Calculated properties

Li8Sb (space group P-3m1), (10-13) surface by DFT-r2SCAN → surface energy σ 0.5 J/m²
trigonal Cu3Co2AlO6 (space group P-3m1, #164) by r2SCAN+U → ion-clamped dielectric constant 6.74, lowest zone-centre optical mode frequency 44 cm-1, max. Gamma-point phonon frequency (incl. LO/TO splitting) 872 cm-1
BaFeN2 (space group C2/c), temperature: 300 by Boltzmann equation in PET-OMat, on a structure that the potential relaxed and DFT didn't → average lattice thermal conductivity at room temperature from the Boltzmann transport equation with a machine-learned potential 3.62 W/mK, κph at room temperature along the most thermally conductive direction, from the BTE using a machine learning potential (MLP) 8.14 W/mK, lattice thermal conductivity along the least conductive direction at room temperature (BTE, machine-learned potential) 1.13 W/mK, κph anisotropy ratio (max/min, 300 K, MLFF + BTE) 7.23, mean phonon thermal conductivity κph at room temperature for isotopically pure material (Boltzmann transport, machine-learned force field) 3.63 W/mK, average phonon linewidth as a percentage of frequency at room temperature from a BTE calculation with a machine learning potential (MLP) 3.31 %
monoclinic Rb2HgZn2GeTe6 (110) surface (space group C2/c, #15) by r2SCAN+rVV10 → surface energy σ 0.3 J/m²
orthorhombic CsHf6BI14 (space group Cmce, #64), temperature: 300 by Boltzmann equation in PET-MAD, on a structure that the potential relaxed and DFT didn't → average lattice thermal conductivity at room temperature from the Boltzmann transport equation with a machine-learned potential 0.49 W/mK, κph at room temperature along the most thermally conductive direction, from the BTE using a machine learning potential (MLP) 0.59 W/mK, lattice thermal conductivity along the least conductive direction at room temperature (BTE, machine-learned potential) 0.32 W/mK, κph anisotropy ratio (max/min, 300 K, MLFF + BTE) 1.86, mean phonon thermal conductivity κph at room temperature for isotopically pure material (Boltzmann transport, machine-learned force field) 0.49 W/mK, average phonon linewidth as a percentage of frequency at room temperature from a BTE calculation with a machine learning potential (MLP) 1.64 %
cubic ZnIr2Te4 (space group Fd-3m, #227) by r2SCAN+rVV10 → cell volume per atom 25 A^3/atom
orthorhombic Cr9C7N2 (001) surface (space group Immm, #71) by DFT-r2SCAN → work function Φ 4.3 eV
hexagonal Li2Mg2S3 (space group P6_3/mmc, #194) by HSE06+D3 → enthalpy of formation -1.6 eV/atom
BiSnSbO6 (space group P312) by DFT-r2SCAN → G 66 GPa, modulus of elasticity in tension 172 GPa
trigonal KZnGa2Si2AsSe2 (space group P3m1, #156), temperature: 300 by Boltzmann equation in PET-MAD, on a structure that the potential relaxed and DFT didn't → wave-like tunneling fraction of κL at room temperature from the Boltzmann transport equation with a machine learning potential 2.26 %, 4ph share of the total scattering rate of heat-carrying phonons at room temperature (phonon BTE with an ML potential) 9.1 %, mean free path above which phonons carry half of the heat at room temperature (Boltzmann transport, machine-learned potential) 19.9 nm, κ_lat (a axis, 300 K, MLIP-BTE) 7.27 W/mK, phononic thermal conductivity κph parallel to the crystallographic b axis at room temperature from the BTE with a machine learning potential (MLP) 7.27 W/mK, c-axis lattice thermal conductivity at room temperature from the Boltzmann transport equation with a machine-learned potential 1.76 W/mK
SrPt2As2 (space group P21/c), temperature: 600, bands: hse06, carriers: electrons, doping: 19 by strained cells' levels (r2SCAN, without spin-orbit coupling) → deformation potential constant E1 for electrons 1.3 eV
LiCu2VS4 (space group P-42m), temperature: 300 by Boltzmann equation in r2SCAN → isotropic average of the lattice thermal conductivity tensor at room temperature (Boltzmann transport, r2SCAN meta-GGA) 7.99 W/mK, κ_lat along the lowest-conductivity axis (T = 300 K, r²SCAN) 3.88 W/mK, ratio of the largest to the smallest principal lattice thermal conductivity at room temperature calculated with r2SCAN 2.6, mean phonon Γ/ω (r2SCAN, 300 K) 2.0 %, off-diagonal share of the lattice thermal conductivity at room temperature from r2SCAN Boltzmann transport 1.19 %
CaGeO3 wollastonite (space group P-1) by r2SCANh → theoretical bandgap 5.2 eV
ScTeS (space group P-1) by DFT-r2SCAN → cell volume per atom 26 A^3/atom
rock-salt terbium antimonide by r2SCAN+rVV10, from the optical spectrum → Drude plasma frequency 2.44 eV
orthorhombic BaHfSe3 (space group Pbca, #61) by r2SCAN+rVV10 → theoretical bandgap 0.3 eV
orthorhombic Sc2SbS (space group Pnma, #62) by DFT-r2SCAN → bulk elastic modulus 83 GPa
cubic LiHf6N8 (space group Fm-3m, #225) by DFT-r2SCAN → enthalpy of formation -1.7 eV/atom
MgCdS2 (space group P3m1), temperature: 300 by Boltzmann equation in r2SCAN+rVV10 → isotropic average of the lattice thermal conductivity tensor at room temperature (Boltzmann transport, r2SCAN meta-GGA) 9.53 W/mK, lattice thermal conductivity along the least conductive direction at room temperature (dispersion-corrected r2SCAN) 5.00 W/mK, lattice thermal conductivity anisotropy κ_max/κ_min at room temperature (dispersion-corrected r2SCAN) 2.4, r2SCAN+vdW average phonon linewidth-to-frequency ratio at room temperature 1.0 %, off-diagonal share of the lattice thermal conductivity at room temperature from r2SCAN Boltzmann transport 0.91 %
monoclinic GdTaO3 (001) surface (space group P2_1, #4) by DFT-r2SCAN (remark: may be polar) → surface energy σ 1.8 J/m²
tetragonal Pb15Ti16SnO48 (space group P4mm, #99) by DFT-r2SCAN → enthalpy of formation -2.5 eV/atom
chalcopyrite CdSiAs2 (space group I-42d), carriers: holes by DFT-HSE06 → smallest principal hole effective mass (HSE06) 0.18 m_e, HSE06 hole effective mass along the heaviest direction 0.43 m_e, assured hole DOS mass mdh calculated with the HSE06 hybrid functional 0.29 m_e, hole Fermi surface complexity factor (HSE06) 1.0, assured p-type complexity factor at the HSE06 level 1.0, min[E_VB1(k) − E_VB2(k)] for the top two valence bands near the VBM (HSE06) 0.21 eV
trigonal Ca2Bi2Te2S3 (space group P-3m1, #164) by r2SCAN+rVV10 → net magnetic moment μ 0.0 Bohr magnetons per atom
monoclinic tridymite (silicon dioxide) (space group Cc, #9), (201) surface by DFT-r2SCAN (remark: may be polar) → surface energy σ 2.4 J/m²; vs measured: SiO2 (amorphous): mean surface energy = 0.259 J/m² (296 K, surface in air, HF solution calorimetry)
Ba3CdTi4O12 (space group Im-3m) by DFT-HSE06 → net magnetic moment μ 0.0 Bohr magnetons per atom
cubic TaFeRuIn (space group F-43m, #216) by DFT-HSE06 → theoretical bandgap 0.0 eV
ErInO3 (space group Ibca) by DFT-r2SCAN → mass per unit volume 7.98 g cm⁻³, decomposition energy (negative if stable) 33 meV/atom
TaBO4 (space group I41/amd) by DFT-r2SCAN → degree of cancellation of the positive thermal expansivity contribution by negative-γ phonon modes at room temperature (r2SCAN meta-GGA) 5 %, lowest linear thermal expansion coefficient in any direction at room temperature (r2SCAN) 2.9 ppm/K, largest principal thermal expansion coefficient at room temperature calculated with r2SCAN 3.2 ppm/K
orthorhombic Na2PtO2 (space group Immm, #71), temperature: 300, mass of: Na, mass: 85.5 by Boltzmann equation in the hybrid HSE06, with Na's mass set to 85.5 → off-diagonal share of the phonon thermal conductivity at room temperature in an HSE06 BTE calculation with the mass of one atomic species changed 1.08 %, 4ph share of the total scattering rate of heat-carrying phonons at room temperature (HSE06 phonon BTE, mass substitution on one element) 21.0 %, 50% heat accumulation mean free path Λ50 at room temperature from the Boltzmann transport equation (HSE06, mass substitution on one element) 24.7 nm, κL along a at room temperature (HSE06 BTE, one element's mass changed) 5.61 W/mK, HSE06 phonon thermal conductivity in the b direction at room temperature from Boltzmann transport theory with one element's mass artificially altered 24.13 W/mK, lattice thermal conductivity along the c axis at room temperature (BTE, HSE06) with the atomic mass of one element altered 5.50 W/mK
orthorhombic GaAlO3 (100) surface (space group Pna2_1, #33) by DFT-r2SCAN → surface energy σ 1.7 J/m²
LaAcAl2O6 (space group Fm-3m) by DFT-r2SCAN → net magnetic moment μ 0.0 Bohr magnetons per atom
tetragonal SrCuSF (100) surface (space group P4/nmm, #129) by DFT-r2SCAN → surface energy σ 0.7 J/m²